(132) orthorhombic Rh6CuGa5 surface (Cmmm, No. 65) / r²SCAN / E_vac − E_F: 4.78 eV
(10-10) Ti2SiC MAX phase surface / r²SCAN / E_vac − E_F: 4.10 eV
rhombohedral SrHf(BO3)2 (R-3, No. 148) / r2SCAN+rVV10 / E_f: -3.25 eV per atom
(201) orthorhombic TlAgS surface (Pnma, No. 62) / r²SCAN / surface energy: 0.29 J m-2
Sr2Al2O5 (Ima2), Ni on Al's site / the study of a defect (r2SCAN, against HSE06's band edges) / ΔE_f of the defect at midgap under optimal growth conditions for its formation: 0.14 eV
(001) orthorhombic Y2Ir2Al surface (Immm, No. 71) / LDA / surface energy: 1.38 J m-2
(11-26) rhombohedral Ca2Hf7O16 surface (R-3, No. 148) / r²SCAN / surface energy: 1.30 J m-2
hexagonal TiMn6Sn6 (P6/mmm, No. 191) / r²SCAN / E_f: -0.06 eV per atom
Fe3Co (P4/mmm), (221) surface / RPBE / surface energy: 2.35 J m-2
triclinic BaLa7Y24O48 (P-1, No. 2) / HSE06 / E_f: -3.58 eV per atom
(100) cubic TiTa3C4 surface (Pm-3m, No. 221) / r²SCAN / surface energy: 1.69 J m-2
rhombohedral TlDySe2 (R-3m, No. 166) / r²SCAN / E_f: -1.61 eV per atom
(113) tetragonal Zr2FeGa8 surface (P4/mmm, No. 123) / r²SCAN / E_vac − E_F: 4.43 eV
Pt2Mo-type MoNi2 / r2SCAN+rVV10 / modulus of rigidity: 106 GPa / elastic modulus: 281 GPa
orthorhombic ordered Mg0.5Zn0.5O (Pmc21, No. 26) / r2SCAN+rVV10 / magnetization M: 0.00 μ_B/atom
(100) zinc-blende CdTe surface (F-43m, No. 216) / r2SCAN+rVV10 / surface energy: 0.44 J m-2